{"compound": "Cs4CaHg3F12", "space_group": "No. 229", "method": "HSE06", "computed E_gap with SO coupling [eV]": 3.10}
{"compound": "FePd14Pt", "space_group": "Amm2", "method": "r2SCAN", "computed E_gap with SO coupling [eV]": 0.00}
{"compound": "Cu2HgI5", "space_group": "P1", "method": "r²SCAN+U+rVV10", "computed E_gap with SO coupling [eV]": 0.00}
{"compound": "Pd7Au2", "space_group": "No. 162", "method": "r2SCAN", "computed E_gap with SO coupling [eV]": 0.00}
{"compound": "KRhPaS3", "space_group": "No. 63", "method": "HSE06", "computed E_gap with SO coupling [eV]": 0.00}
{"compound": "TaNi6Al", "space_group": "P63/mmc", "method": "r2SCAN", "computed E_gap with SO coupling [eV]": 0.00}
{"compound": "SrAg2GeTe4", "space_group": "No. 23", "method": "r²SCAN+rVV10", "computed E_gap with SO coupling [eV]": 0.00}
{"compound": "Mg4In4Sn", "space_group": "No. 139", "method": "r2SCAN", "computed E_gap with SO coupling [eV]": 0.00}
{"compound": "Ta3Ni4Si4", "space_group": "No. 71", "method": "r2SCAN", "computed E_gap with SO coupling [eV]": 0.00}
{"compound": "Ti2PtSi2", "space_group": "No. 12", "method": "r2SCAN", "computed E_gap with SO coupling [eV]": 0.00}
{"compound": "La2Cu3SnGe4", "space_group": "No. 115", "method": "r2SCAN", "computed E_gap with SO coupling [eV]": 0.00}
{"compound": "La3Pt2Si2N3", "space_group": "No. 139", "method": "HSE06", "computed E_gap with SO coupling [eV]": 0.00}
{"compound": "InMo3Se3", "space_group": "No. 176", "expt.": "band gap = 0 eV (a metal, no gap)", "method": "HSE06", "computed E_gap with SO coupling [eV]": 0.00}
{"compound": "CaRu4Sb12 skutterudite", "method": "r2SCAN", "computed E_gap with SO coupling [eV]": 0.00}
{"compound": "ScHf2Pd2", "space_group": "P4/mbm", "method": "r2SCAN", "computed E_gap with SO coupling [eV]": 0.00}
{"compound": "In3Bi", "space_group": "No. 123", "method": "r²SCAN+rVV10", "computed E_gap with SO coupling [eV]": 0.00}
{"compound": "AuGeSi", "space_group": "No. 38", "method": "r2SCAN", "computed E_gap with SO coupling [eV]": 0.00}
{"compound": "La3RhIrPtSn3", "space_group": "No. 174", "method": "r2SCAN", "computed E_gap with SO coupling [eV]": 0.00}
{"compound": "Ca2Rh2Ga3Sn", "space_group": "Cm", "method": "r2SCAN", "computed E_gap with SO coupling [eV]": 0.00}
{"compound": "BaCaAg2Bi2", "space_group": "No. 164", "method": "r²SCAN+rVV10", "computed E_gap with SO coupling [eV]": 0.00}
{"compound": "Sc6Sb3As2Se", "space_group": "No. 12", "method": "r2SCAN", "computed E_gap with SO coupling [eV]": 0.00}
{"compound": "Ba5PbI4", "space_group": "No. 87", "method": "r²SCAN+rVV10", "computed E_gap with SO coupling [eV]": 0.00}
{"compound": "YNiSn2", "space_group": "No. 63", "method": "r2SCAN", "computed E_gap with SO coupling [eV]": 0.00}
{"compound": "Zr4C2TeSe", "space_group": "P-6m2", "method": "r2SCAN", "computed E_gap with SO coupling [eV]": 0.00}
{"compound": "FrRb7O3", "space_group": "No. 156", "method": "HSE06", "computed E_gap with SO coupling [eV]": 0.00}
{"compound": "RhBi", "space_group": "No. 62", "expt.": "RhBi (B8_1, P63/mmc): band gap = 0 eV (a metal, no gap)", "method": "HSE06", "computed E_gap with SO coupling [eV]": 0.00}
{"compound": "Ta3Rh", "space_group": "No. 223", "expt.": "band gap = 0 eV (A15, a metal, no gap)", "method": "r2SCAN", "computed E_gap with SO coupling [eV]": 0.00}
{"compound": "RbSrOs2O8", "space_group": "C2/m", "method": "r2SCAN", "computed E_gap with SO coupling [eV]": 0.00}
{"compound": "Ag8Ga6Sn", "space_group": "R-3", "method": "r2SCAN", "computed E_gap with SO coupling [eV]": 0.00}
{"compound": "Zn2AuTe3", "space_group": "No. 9", "method": "HSE06", "computed E_gap with SO coupling [eV]": 0.00}
{"compound": "Pt2RhGe", "space_group": "No. 69", "method": "r2SCAN", "computed E_gap with SO coupling [eV]": 0.00}
{"compound": "Rh2HfGa", "space_group": "No. 123", "method": "r2SCAN", "computed E_gap with SO coupling [eV]": 0.00}